the gas-phase dissociative electron attachment e⁻ + Sn(nBu)Cl3 → Sn(nBu)Cl2 + Cl⁻ by ωB97M-V//ωB97X-D3(BJ) (remark: not checked against measurements) → Eth (thermochemical, 0 K) 0.21 eV
H/Ge(100)-(2×1) at 1 ML coverage (one H on each dimerized Ge), band of the antisymmetric N-C stretch of CH3 bonded to N (mixed with the skeletal bend at Hf bonded to Ge and three N; rock of CH3 bonded to N; 3 modes per cell) at the reacting site after the step Ge-H* + Hf(NMe2)4 → Ge-Hf(NMe2)3* + HNMe2, simulation cell of 1.3 nm² by DFT (PBEsol) (remark: not checked against measurements; the product may have lower forms) → infrared intensity per cell for polarization perpendicular to the surface 11 km/mol
gas-phase ion-pair dissociation e⁻ + GaH(NH3) → Ga(NH3)⁺ + H⁻ + e⁻ by r2SCAN-D4//ωB97X-D3(BJ) (remark: not checked against measurements) → Eth (thermochemical, 0 K) 7.21 eV
near-interface H interstitial in Si2N2O/Si(001), 4.5 Å into the amorphous Si2N2O from interface 2, bonded to 1 N at charge +1, bonded to 2 Si at charge -1, Fermi level at the VBM of Si, against H2 molecules by r2SCAN meta-GGA (remark: one site in one model; its depth differs with its charge; not checked against measurements) → ΔEf, charge state +1 -1.04 eV
SiO2 on strained Si0.75Ge0.25(001) lattice-matched in plane to Si, O atom (bonded to 1 H at 0.97 Å and 2 Si at 1.77 Å; bonded to the added H; 5.4 Å into the amorphous SiO2 from the interface) at interstitial H (charge +1; 4.5 Å into the amorphous SiO2 from the interface) in a stack by HSE06 hybrid DFT (remark: one small model of the interface; the alloy is an ordered stand-in) → ground-state intrinsic atomic orbital (IAO) charge on the oxygen atom -0.75 e
amorphous In-Ga-Zn oxide (In:Ga:Zn = 5:1:6), Zn atom (bonded to 5 O; 3.88 Å from the defect) at interstitial H (charge -1; as H on metal; nearest metals Zn at 1.7 Å, Zn at 1.7 Å, Zn at 1.8 Å, In at 2.9 Å and Zn at 3.3 Å) by LAK on r2SCAN geometries (remark: such values missed their lab check; a learned potential made the glass; usually not the lowest form at this charge; includes a lasting rearrangement of the glass) → ⁶⁷Zn quadrupole coupling C_Q (eQV_zz/h) 22.8 MHz
Ga-Zn-O in the amorphous phase (Ga:Zn at. ratio 5:1), O atom (neighbours Ga at 1.80 Å (which has 4 O), Ga at 1.83 Å (3 O); 2.41 Å from the defect) at an O vacancy (charge +1; the missing O was bonded to 3 Ga; nearest metals Ga at 1.8 Å, Ga at 2.1 Å, Ga at 2.6 Å, Ga at 3.1 Å and Ga at 3.1 Å) by r2SCAN meta-GGA (remark: not checked against measurements; a learned potential made the glass; this form is never the stable one in HSE06) → A_iso(¹⁷O) -68.0 MHz, principal ¹⁷O HFCC (smallest in magnitude) -50.0 MHz, principal ¹⁷O HFCC (middle in magnitude) -52.0 MHz, principal ¹⁷O hyperfine coupling constant of largest magnitude -104 MHz
wurtzite GaN with Ca on 25% of the cation sites and Zr on 25% of the cation sites, stress-free, one quasi-random Ga24Ca12Zr12N48 cell, uniform polarization reversal through the layered hexagonal structure by r2SCAN+rVV10 (remark: not checked against measurements) → polarization switching barrier 126.1 meV per formula unit, E_reversed − E_initial (dopants fixed in place) -4.3 meV per formula unit, half of the polarisation reversal 2P_s along the c-axis 95.3 μC cm⁻²
In-Ga-O in the amorphous phase (In:Ga at. ratio 1:2), O atom (bonded to 3 Ga; 2.40 Å from the defect) at an O vacancy holding two H (charge +2; as one H on metal and a hydroxyl; the missing O was bonded to 4 Ga; nearest metals Ga at 1.8 Å, Ga at 2.0 Å, Ga at 2.2 Å, Ga at 2.2 Å and Ga at 3.3 Å) by r2SCAN meta-GGA (remark: not checked against measurements; a learned potential made the glass; without the cell's charged background, about 0.2 eV higher per unit of positive charge; with the core hole its sign may differ) → O 1s binding energy shift without final-state effects, relative to the O average in the defect-free film 0.22 eV, O 1s binding energy shift without final-state effects, relative to the same atom in the absence of the defect 0.14 eV
C (space group Fd-3m), Ge on C's site next to O on C's site, in its lowest form at each charge by DD-r2SCAN → min eig(Pij), elastic dipole tensor, q = +1, EF − E_VBM = 0 (positive for expansion) 23.2 eV, middle of the three eigenvalues of the elastic dipole P, charge state q = +1, Fermi level pinned at the VBM, P > 0 for expansion 34.0 eV, largest principal value of the elastic dipole tensor in charge state +1 with the Fermi level at the VBM (positive for lattice expansion) 56.0 eV
InCp adsorbed on hydroxylated bixbyite In2O3(111), with 3.4 bridging OH per nm², molecularly adsorbed at 0.56 per nm² by r2SCAN+rVV10 → E_def(surface) 0.13 eV, deformation energy of the adsorbate 0.01 eV, E_int between the deformed adsorbate and surface -1.15 eV, non-local van der Waals contribution to the adsorption energy -0.48 eV
SiH3SiH2 adsorbed on the Co/Si termination of CoSi2(110) by rev-vdW-DF2 (remark: a bond is so stretched that an adsorbate may be little more than its pieces) → net adsorbate charge (Bader partitioning of the electron density) -0.01 e, work-function difference between the surface with and without the adsorbate, one adsorbate per 1.21 nm² -0.04 eV, highest harmonic wavenumber of the adsorbate 2085 cm-1